DFT results

Ni4O3(O2) (R-3m) by r2SCAN+U => magnetization M 0.0 μ_B/atom
phosphoric anhydride (C2/c) by PBE0 => magnetization M 0.0 μ_B/atom